compound	case	method	remark	result
Si	substitutional Sn impurity adjacent to a lattice vacancy (SnSi–VSi), charge 0, spin 1, about D3d symmetry, nucleus: Sn with 6 Si at 2.86 Å, part of the defect, 2.86 Å from the atom with the most spin	DD-PBE0 on HSE06 geometries	the ground state is unsure; the isotropic part lacks core polarization	Fermi contact term of the ¹¹⁹Sn hyperfine interaction 340 MHz; anisotropic part (A∥ − a)/2 of the ¹¹⁹Sn hyperfine interaction -5.16 MHz
bare W(110) surface	reaction SiMe3Cl → C3H8ClSi* + H* (by C-H scission; SiMe3Cl = chlorotrimethylsilane), at a gas pressure of 10 Pa, in a 1.13 nm² simulation cell	transition-state theory on optB88-vdW//r2SCAN+rVV10	r2SCAN+rVV10 missed its lab check on sticking probabilities; with estimated vibrations	Arrhenius activation energy at 250 °C, relative to the adsorbed state 0.54 eV; common logarithm of the forward reaction rate coefficient (per second, from the adsorbed state) at 250 °C 7.0; decadic logarithm of the reverse reaction rate constant, k in s⁻¹, at 250 °C 2.8; base-10 logarithm of the reactive sticking coefficient, 250 °C -2.7
isolated neutral Br–Kr atom pair	state: lowest found, energy reference: free atoms	scalar-relativistic r2SCAN	not checked against measurements	interatomic potential energy U(r) at r = 1.3 Å 53.68 eV; interatomic potential energy U(r) at r = 1.4 Å 37.11 eV; interatomic potential energy U(r) at r = 1.5 Å 26.14 eV; interatomic potential energy U(r) at r = 1.6 Å 18.70 eV; interatomic potential energy U(r) at r = 1.8 Å 9.349 eV; interatomic potential energy U(r) at r = 2 Å 4.547 eV
initially bare monoclinic HfO<sub>2</sub> (-111) surface at a HBr coverage of 6.9 nm⁻²	removal of one surface atom as H2O(g), 1.31 nm² surface cell	RPBE//r2SCAN+rVV10	not checked against measurements; a rebuilt layer, which a real surface needn't reach; an upper bound	removal energy at the easiest site found, with any ligands taken from the surface 0.48 eV
In-Ga-Zn oxide (amorphous, 5:1:3 metal atomic ratio)	Zn atom (neighbours O at 1.89, 1.90 and 1.91 Å; nearest metal In at 3.15 Å; 2.27 Å from the defect) at an O vacancy (charge +1; the missing O was bonded to 2 In, 1 Ga and 1 Zn; nearest metals In at 2.1 Å, Zn at 2.3 Å, In at 2.6 Å, In at 3.2 Å and Ga at 3.2 Å)	r2SCAN	not checked against measurements; a learned potential made the glass; it may ionize in a larger cell; the isotropic part lacks core polarization; this form is never the stable one in HSE06	⁶⁷Zn isotropic hyperfine parameter A<sub>iso</sub> 23.9 MHz; smallest-magnitude principal value of the ⁶⁷Zn hyperfine tensor 20.2 MHz; principal ⁶⁷Zn hyperfine coupling constant of intermediate magnitude 20.9 MHz; zinc-67 principal hyperfine parameter A of largest magnitude 30.5 MHz
V_O defect in amorphous In-Ga-Zn oxide, In/Ga/Zn = 2/1/3	162-atom cell, configuration 4	HSE06 (relaxed in HSE06)	a learned potential made the glass; not checked against measurements; corrected for the glass's own relaxation	percolation threshold energy for long-range hopping above the most stable site, charge state +2 1.69 eV
bare Cu(111) surface	reaction HfCp(NMe2)3 → C11H22HfN3* + H* (by C-H scission; HfCp(NMe2)3 = (cyclopentadienyl)tris(dimethylamido)hafnium) at a full inhibitor layer of ethanol (bound by EtOH → C2H5O* + ½ H2; 4.7 per nm²), at a gas pressure of 10 Pa, in a 1.48 nm² simulation cell	transition-state theory on optB88-vdW//r2SCAN+rVV10	not checked against measurements; the inhibitors move aside, over an unknown barrier; with estimated vibrations	Arrhenius activation energy at 250 °C, relative to the adsorbed state 1.17 eV; common logarithm of the forward reaction rate coefficient (per second, from the adsorbed state) at 250 °C 1.5; base-10 logarithm of the reactive sticking coefficient, 250 °C -11.2
Ta<sub>2</sub>O<sub>5</sub> with an amorphous structure	reaction Ta-O + H2 → Ta-H + H-O of one molecule with one Ta-O bond, scission of a representative 2.05 Å bond, with 6 O around the attacked tantalum and 3 Ta around the leaving oxygen, whose other bonds lie 108° and 124° from it	PBE0-D3(BJ) on r2SCAN+rVV10 geometries	a learned potential made the glass; reducing the cations instead may be far more favourable; the attacked bond doesn't fully break	calculated band gap E<sub>g</sub> of the simulation cell (Γ point, product) 4.84 eV